DFT results

Task: estimate the r2SCAN meta-GGA result for N in place of O with additional H near the interface of amorphous SiO2 atop amorphous InGaZnO4 in model 2 (z = 1.5 Å into amorphous InGaZnO4, with z = 0 at interface 1) (remark: one site in one model; the passivant doesn't stay bonded at the defect; includes a wider rearrangement of the stack; an unsure charge correction; its depth differs with its charge; not checked against measurements).
Answer: E_b(H) at constant q = +2 (vs. free H atom, E_b > 0 means bound) 3.91 eV

Q: What does HSE06 hybrid DFT give for a C dangling bond (backed by three Si) with added H near the interface of SiO2 on 4H-SiC(11-20) (0.9 Å into the 4H-SiC from interface 2) (remark: one site in one model; a lower structure may be missing; this method missed its lab check)?
A: The E_b(H) at constant q = 0 (vs. free H atom, E_b > 0 means bound) is 4.32 eV, the energy released on capture of an isolated hydrogen atom from vacuum (E_F − E_V = 0 in 4H-SiC) is 4.32 eV, the H binding energy relative to the gas-phase atom (positive when bound, E_F midway between the VBM and CBM of 4H-SiC) is 4.32 eV and the binding energy relative to an isolated H atom with the Fermi level at the conduction band minimum of 4H-SiC (positive = bound) is 3.12 eV.

Q: What does HSE06 hybrid DFT give for an O vacancy with added H near the interface of amorphous Al2O3 on amorphous In3GaZn2O8 (0.4 Å into the amorphous Al2O3 from interface 2) (remark: one site in one model; a nearby site is lower; a lower state of another sort isn't counted; includes a wider rearrangement of the stack; a lower structure may be missing; not checked against measurements)?
A: The dissociation energy for release of a free H atom, E_F = E_CBM of a-In3GaZn2O8 is 2.32 eV.

Task: estimate the HISS result for substitutional W on an Ga site with added H near the amorphous Al2O3/amorphous InGaZnO4 interface (z = 0.5 Å into amorphous InGaZnO4, with z = 0 at interface 1) (remark: one site in one model; includes a wider rearrangement of the stack; the passivant doesn't stay bonded at the defect; not checked against measurements).
Answer: E_b(H) at constant q = +3 (vs. free H atom, E_b > 0 means bound) 0.91 eV, dissociation energy for release of a free H atom, E_F = E_VBM of a-InGaZnO4 5.05 eV, detachment energy of hydrogen as a free atom when the Fermi level lies at midgap of amorphous InGaZnO4 3.28 eV and dissociation energy for release of a free H atom, E_F = E_CBM of a-InGaZnO4 1.50 eV

Task: estimate the r2SCAN meta-GGA result for Al on Ga's site with added H near the interface of amorphous HfO2 on amorphous InGa3Zn2O8 (1.1 Å into the amorphous InGa3Zn2O8 from interface 1) (remark: one site in one model; not checked against measurements).
Answer: dissociation energy for release of a free H atom, E_F = E_VBM of a-InGa3Zn2O8 4.96 eV, detachment energy of hydrogen as a free atom when the Fermi level lies at midgap of amorphous InGa3Zn2O8 4.10 eV and dissociation energy for release of a free H atom, E_F = E_CBM of a-InGa3Zn2O8 3.25 eV

Task: estimate the r2SCAN meta-GGA result for V_O with added H near the a-Al2O3/a-InGa3Zn2O8 interface (z = 2.0 Å into amorphous Al2O3, with z = 0 at interface 1) (remark: one site in one model; includes a wider rearrangement of the stack; an unsure charge correction; a lower structure may be missing; the passivant doesn't stay bonded at the defect; not checked against measurements).
Answer: dissociation energy for release of a free H atom, E_F = E_VBM of a-InGa3Zn2O8 5.45 eV, detachment energy of hydrogen as a free atom when the Fermi level lies at midgap of amorphous InGa3Zn2O8 4.59 eV and dissociation energy for release of a free H atom, E_F = E_CBM of a-InGa3Zn2O8 3.74 eV

Q: What does HSE06 hybrid DFT give for an O vacancy with added H near the interface of amorphous HfO2 on amorphous In2O3 (0.0 Å into the amorphous HfO2 from interface 1) (remark: one site in one model; a lower structure may be missing; the passivant doesn't stay bonded at the defect; includes a wider rearrangement of the stack; its depth differs with its charge; not checked against measurements)?
A: The dissociation energy for release of a free H atom, E_F = E_VBM of a-In2O3 is 5.75 eV, the detachment energy of hydrogen as a free atom when the Fermi level lies at midgap of amorphous In2O3 is 4.73 eV and the dissociation energy for release of a free H atom, E_F = E_CBM of a-In2O3 is 3.71 eV.